Formula & Symmetry & Case & Functional & Remark & Isotropic ¹³⁹La hyperfine coupling a [MHz] & Axial ¹³⁹La hyperfine coupling b (A∥ = a + 2b) [MHz] \\
\hline
hexagonal La₂O₃ & #164 & Al–H defect pair (Al_La–Hᵢ), charge 0, spin 1/2, about C1 symmetry, nucleus: La with 7 O at 2.33 to 2.75 Å, 3.86 Å from the atom with the most spin & HSE06 hybrid DFT & this charge is never the stable one; the cell is far too small for this state; the isotropic part lacks core polarization & 23.2 & -0.36 \\